Task: estimate the r2SCAN meta-GGA result for Cd2PdNd in Cmcm, no. 63.
Answer: C11 105 GPa, C12 59.7 GPa, C13 78.0 GPa, C22 136 GPa, C23 53.5 GPa and C33 98.2 GPa

Task: estimate the r2SCAN meta-GGA result for Ga4Au6Sr in P-6m2, no. 187.
Answer: C11 145 GPa, C12 98.7 GPa, C13 77.1 GPa, C33 127 GPa and C44 16.7 GPa